DFT results

| formula | symmetry | case | theory | surface energy [J m-2] |
|---|---|---|---|---|
| (1 0 1)-oriented NiOsSb4 surface | P2/m, no. 10 | - | r2SCAN+rVV10 | 1.06 |
| ThB12 | Fm-3m | (210) surface | r²SCAN | 2.88 |